First-principles data

α-cristobalite SiO2 (101) with silanol number α_OH = 4.9 nm⁻² (single silanols), N atom (in C2H7NSi; bonded to 2 C and Si; accepting an H bond from O) of the adsorbed product of the step O-SiH(NMe2)2* + H → O-SiH(NMe2)* + HNMe2 (earlier: SiH(NMe2)3 binds at O-H and loses NMe2 as HNMe2), adsorbed at an areal density of 0.61/nm²
functional: r²SCAN ΔSCF on r²SCAN+rVV10 geometries
remark: its lab check passed, but had no case like this; the product may have lower forms
N 1s XPS peak position on a binding-energy scale zeroed at the adsorbate-free surface's vacuum level and calibrated with one measured line: 404.79 eV

free pair of neutral chlorine and vanadium atoms, lowest electronic state found, head-on collision, vs. center-of-mass energy
functional: scalar-relativistic r²SCAN
remark: not checked against measurements; r2SCAN's free V atom has a configuration that isn't the lowest in CCSD(T)
r_min(E = 1 eV): 1.619 angstrom
r_min(E = 3 eV): 1.556 angstrom
r_min(E = 10 eV): 1.408 angstrom
r_min(E = 30 eV): 1.195 angstrom
r_min(E = 100 eV): 0.921 angstrom
r_min(E = 300 eV): 0.703 angstrom

GeSi3 (P-4m2), La on Ge's site, an ordered alloy
functional: G0W0@r²SCAN + r²SCAN relaxation energies
remark: less sure for a partly filled d or f shell; a charge may not be stable; not converged with the cell's size; not checked against measurements
(0/+1) donor level above the valence band: 0.52 eV
(-1/0) acceptor level above the valence band: 0.54 eV

substitutional Pd on the Se site in freestanding 2H-WSe2 monolayer
functional: HSE
remark: a charge is only barely stable; such values missed their lab check
(-1/0) acceptor level above the valence band: 1.99 eV
(-1/0) acceptor level below the conduction band: 0.09 eV
charge-state transition energy E(0/-1) on the absolute vacuum scale: -3.49 eV

a single Cu adatom on W(110) with Zr in a quarter of its top layer
functional: transition-state theory on RPBE with r²SCAN+rVV10's prefactor
remark: not checked against measurements; the added element's arrangement is assumed
single-path hopping rate in the most favorable direction at 25 °C: 54 s⁻¹
single-path hopping rate in the most favorable direction at 100 °C: 8100 s⁻¹
single-path hopping rate in the most favorable direction at 250 °C: 2.4e+06 s⁻¹
single-path hopping rate in the most favorable direction at 400 °C: 5.7e+07 s⁻¹

RhCp(CO)2 adsorbed on Rh(111) precovered with 10.2 O per nm², 1.57 nm² surface supercell
functional: optB88-vdW//rev-vdW-DF2
remark: the same calculation in rev-vdW-DF2 missed its lab check on clean surfaces; it may split as it lands
ΔΔE_ads vs. clean surface (positive = weaker binding): 0.85 eV

glassy HfAl2O5, reaction Al-O + NH3 → Al-NH2 + H-O of one molecule with one Al-O bond, one representative bond, d(Al–O) = 1.82 Å, forming ∠Al–O–Al = 98° and 132°, attacked Al bound to 5 O, leaving O to 3 Al
functional: transition-state theory on r²SCAN+rVV10
remark: not checked against measurements; a learned potential made the glass; other bonds change too; may be several orders of magnitude too high; the search is unsure in glasses with a metal; includes the molecule's move from another atom, where it may react more easily; the attacked bond doesn't fully break; no tunnelling or back reaction
log10 of the rate constant in s⁻¹ from the pre-reaction complex at 25 °C: -11.2

a (001) superlattice of anatase TiO2 and SnO2, 2 and 2 cation planes in turn, stress-free, space group Pmma, the ideal anatase cell's axes a ≤ b, single domain at 0 K and fixed strain
functional: r²SCAN+rVV10 with PBEsol's Born charges and ε∞
remark: this method missed its lab check
average static dielectric constant: 50.7
out-of-plane static relative permittivity: 13.6
static κ along the a axis: 64.8
static permittivity ε_b: 73.8
static dielectric constant along c: 13.6

amorphous In-Ga-Zn-O (In:Ga:Zn = 2:1:1), Ga atom (bonded to 4 O; 3.97 Å from the defect) at an O vacancy holding one H (charge +1; as H on metal; the missing O was bonded to 2 In, 1 Ga and 1 Zn; nearest metals In at 2.1 Å, Zn at 2.2 Å, In at 2.2 Å, Ga at 2.5 Å and Zn at 3.0 Å)
functional: LAK on r²SCAN geometries
remark: such values missed their lab check; a learned potential made the glass; the sign means little, as η is near 1
nuclear quadrupole coupling constant C_Q of ⁷¹Ga: 20.2 MHz

hydroxylated α-Al2O3(0001), with 15.3 bridging OH per nm², band of the Hf-O stretch of O bonded to C and Hf (one mode per cell) at the reacting site after the step O-H* + Hf(MeCp)2Me(OMe) → O-Hf(MeCp)2(OMe)* + CH4, 1.4 nm² cell
functional: GGA-PBEsol
remark: not checked against measurements; the product may have lower forms; less sure, as it couples to atoms that were held; rough, from few k-points
sum of the two in-plane components of the infrared intensity per cell: 55 km/mol

planar-constrained hexagonal h-GaN with 41.7% of the cations replaced by Gd, zero pressure, one Ga28Gd20N48 SQS
functional: HSE06 on r²SCAN+rVV10 geometries
remark: not checked against measurements
energy difference from the wurtzite phase, E − E_wurtzite: 200.0 meV per formula unit

amorphous In-Ga-Zn-O (In:Ga:Zn = 1:1:4), O atom (of a hydroxyl; neighbours Zn at 1.96 Å (which has 4 O), Zn at 1.99 Å (5 O), In at 2.21 Å (4 O); H at 0.979 Å; 0.98 Å from the defect) at interstitial H (charge -1; as a hydroxyl; nearest metals Zn at 2.4 Å, Zn at 2.6 Å, Zn at 2.6 Å, Ga at 2.7 Å and In at 2.7 Å)
functional: r²SCAN
remark: such values missed their lab check; a learned potential made the glass; the structure isn't a minimum in HSE06; it may ionize in a larger cell; metals trap two of the electrons, and in HSE06 such forms are almost never as stable as charge +1
¹⁷O C_Q: -4.92 MHz
electric-field-gradient (EFG) asymmetry η: 0.11